Calculated properties

Calculations on the point defect P_N in beta-silicon nitride (P6_3/m) (6h N site, charge -2, P relaxed off the site, no free-carrier scattering, averaged over directions) with PBEsol (partly with r²SCAN force constants) + T-matrix and Boltzmann transport (remark: the same calculation in r2SCAN missed its lab check on dopants that give free carriers; the defect's scattering is probably a little low; this method makes the pure crystal's conductivity far too high) yield a lattice thermal conductivity at 300 K (1e17 defects/cm³) of 162 W/(m K), a lattice thermal conductivity at 300 K (1e18 defects/cm³) of 158 W/(m K), a lattice thermal conductivity at 300 K (1e19 defects/cm³) of 131 W/(m K), a lattice thermal conductivity at 300 K (1e20 defects/cm³) of 66.8 W/(m K) and a lattice thermal conductivity at 300 K (1e21 defects/cm³) of 26.7 W/(m K). Calculations on a freestanding NW (wire axis ∥ [110], D = 0.77 nm) of AuAl2 (purple gold) (Fm-3m) (11 atoms per repeat, as Al7Au4) with PBEsol on rescaled r²SCAN geometries (remark: this method missed its lab check on elements' work functions) yield a work function of 4.27 eV. With PW6B95-D3(BJ)//ωB97X-D3(BJ), we obtain for the reactant complex (RC) of the protolysis In(CH3O)2(CH3)(g) + CH3OH(g) → In(CH3O)3(g) + CH4(g) (singlet) (remark: not checked against measurements) an enthalpy at 298 K relative to the separated reactants of -67.0 kJ/mol. Calculations on Gd on In's site in ZnInGaO4 (R3m) (ordered model, neutral, 1e20 defects/cm³, averaged over directions) with HSE06 (partly with r²SCAN force constants) + T-matrix and Boltzmann transport (remark: the same calculation in r2SCAN missed its lab check; the real, disordered material conducts heat much less well) yield a lattice thermal conductivity at 300 K (free paths limited by boundaries to 20 nm) of 5.49 W/(m K), a lattice thermal conductivity at 300 K (free paths limited by boundaries to 100 nm) of 9.57 W/(m K) and a lattice thermal conductivity at 300 K (free paths limited by boundaries to 1000 nm) of 15.8 W/(m K). With binary-encounter-Bethe (BEB) theory on G0W0 levels//ωB97X-D3(BJ), we obtain for gaseous SnH2(NHMe2) (name: (dimethylamine)dihydridotin) (remark: not checked against measurements) a total electron-impact ionization cross section at 8 eV of 0.177 Å², a total electron-impact ionization cross section at 10 eV of 1.11 Å², a total electron-impact ionization cross section at 12 eV of 2.40 Å², a total electron-impact ionization cross section at 15 eV of 4.19 Å², a total electron-impact ionization cross section at 20 eV of 7.46 Å² and a total electron-impact ionization cross section at 30 eV of 11.6 Å². With r²SCAN ΔSCF on r²SCAN+rVV10 geometries, we obtain for an O atom (in OH; bonded to H, and to 3 Ta of the surface; one of 2 alike) of reacted H2O2 (split into 2 × OH (on Ta)) on pristine tantalum (110) substrate (coverage 0.81 per nm²) (remark: not checked against measurements; other products may be lower) a core-level O 1s binding-energy shift (relative to O bonded to H and O in gaseous H2O2, after adding the adsorbate-free surface's work function) of -3.17 eV, an initial-state part of the O 1s shift (relative to O bonded to H and O in gaseous H2O2, after adding the adsorbate-free surface's work function) of 0.96 eV and a final-state (screening) part of the O 1s shift (relative to O bonded to H and O in gaseous H2O2, after adding the adsorbate-free surface's work function) of -4.13 eV. Calculations on an O atom (neighbours Ga at 1.91 Å (which has 5 O), Ga at 2.02 Å (4 O), In at 2.32 Å (6 O), In at 2.35 Å (6 O); 1.75 Å from the defect) at an O vacancy (charge +2; the missing O was bonded to 3 Ga; nearest metals Ga at 1.6 Å, Ga at 2.3 Å, Ga at 3.0 Å, Ga at 3.2 Å and Ga at 3.3 Å) in amorphous In-Ga-Zn oxide (In:Ga:Zn = 1:4:1) (1 eV broadening, energy scale calibrated to ZnO's measured peak) with r²SCAN with half a core hole (remark: such values missed their lab check; a learned potential made the glass; includes a lasting rearrangement of the glass) yield an onset of the O K-edge absorption (where the cross-section reaches 0.25 Mb) of 531.77 eV, a centroid of the O K-edge absorption (over 528 to 548 eV) of 538.77 eV, a peak energy of the O K-edge absorption (1st of 4 peaks) of 533.3 eV, a peak energy of the O K-edge absorption (2nd of 4 peaks) of 536.7 eV, a peak energy of the O K-edge absorption (3rd of 4 peaks) of 541.4 eV and a peak energy of the O K-edge absorption (4th of 4 peaks) of 545.0 eV. With CCSD(T)//ωB97X-D3(BJ), we obtain for the gas-phase dissociative electron attachment e⁻ + SnMe3(NCO) → SnMe2(NCO) + CH3⁻ (remark: not checked against measurements) a thermochemical threshold energy at 0 K of 2.95 eV. Calculations on gaseous Ge(OMe)2 (name: dimethoxogermanium) with binary-encounter-Bethe (BEB) theory on G0W0 levels//ωB97X-D3(BJ) (remark: not checked against measurements) yield a total electron-impact ionization cross section at 10 eV of 0.0160 Å², a total electron-impact ionization cross section at 12 eV of 0.541 Å², a total electron-impact ionization cross section at 15 eV of 1.80 Å², a total electron-impact ionization cross section at 20 eV of 4.58 Å², a total electron-impact ionization cross section at 30 eV of 8.69 Å² and a total electron-impact ionization cross section at 50 eV of 12.2 Å². With rev-vdW-DF2 on r²SCAN+rVV10 geometries, we obtain for a single carbon atom on a pristine suspended single-layer 1H-WS2 membrane (remark: r2SCAN+rVV10 missed the one such barrier measured; a trap on the path costs more to leave; the top is a crossing of two spin states, not a saddle; partly strain, at r2SCAN+rVV10's lattice constant) a barrier to pass through the sheet from where it lands of 0.71 eV. Calculations on CuCl* → Cu* + Cl*, θ-CuAl2(001), Al-terminated, 6.2 C2H5·nm⁻² pre-adsorbed (1.46 nm² cell) with optB88-vdW//rev-vdW-DF2 (remark: the same calculation in rev-vdW-DF2 missed its lab check on clean surfaces' barriers; the surface itself rearranges; the layer has a lower arrangement that the search missed) yield an activation barrier from the adsorbed reactant of 0.53 eV. Calculations on a free-standing (100) slab, 2.29 nm thick, of ZrN (zirconium mononitride) (Fm-3m) (10 atomic layers, 300 K, current along [001]) with PBEsol + non-self-consistent spin-orbit coupling on rescaled r²SCAN geometries (remark: not checked against measurements) yield a ballistic conductance per width (Fermi level shifted by -0.2 eV) of 26.7 G₀/nm, a ballistic conductance per width (Fermi level shifted by -0.1 eV) of 27.4 G₀/nm, a ballistic conductance per width (Fermi level shifted by +0.1 eV) of 29.1 G₀/nm and a ballistic conductance per width (Fermi level shifted by +0.2 eV) of 29.4 G₀/nm. With PW6B95-D3(BJ)//ωB97X-D3(BJ), we obtain for an intermediate of the gas-phase ligand exchange Ru(acac)2(CO)2 + Al(CH3)2Cl → Ru(acac)Cl(CO)2 + Al(acac)(CH3)2 (singlet, with both the old and the new bonds; acac: acetylacetonate) (remark: not checked against measurements) an enthalpy at 298 K relative to the separated reactants of -94.2 kJ/mol. With r²SCAN-D4/SMD//B3LYP-D4, we obtain for Al–N bond cleavage in Al(OH)F(H2O)-NHAl(OH)2(H2O) (a cluster model of AlN) by HF in aqueous solution (3 further explicit waters, etchant at 1 mol/L, a path on which the metal first binds the new group) (remark: this method missed its lab check; includes the metal's uptake of water; the metal may hold too few waters; forms with a further bridge, which can be much lower, were left out) a Gibbs energy of the reactant complex relative to the separated reactants (25 °C) of -38.3 kJ/mol, a Gibbs energy of the first transition state relative to the separated reactants (Al-F forms, 25 °C) of -0.5 kJ/mol, a Gibbs energy of the intermediate relative to the separated reactants (with the bond whole and a new group other than water on the metal, 25 °C) of -59.2 kJ/mol, a Gibbs energy of the second transition state relative to the separated reactants (Al-N breaks, 25 °C) of -9.0 kJ/mol and a Gibbs energy of the product complex relative to the separated reactants (25 °C) of -99.3 kJ/mol. With HSE06, we obtain for the point defect Pd_Hf in baddeleyite-type hafnia (charge +2, spin 1, about C1 symmetry, nucleus: O with 3 Hf at 2.16 to 2.22 Å, 2.61 Å from the atom with the most spin) a net p spin on the atom (in its PAW sphere) of 0.648 electrons. With rev-vdW-DF2, we obtain for the band of the Ga-Cl stretch of Cl bonded to Ga (3 modes per cell) on GaN(0001), with three Cl for every four top Ga atoms (1.0 nm² cell) (remark: the slab has an unscreened polarization field; less sure, as it couples to atoms that were held) a harmonic wavenumber (intensity-weighted mean) of 389 cm-1.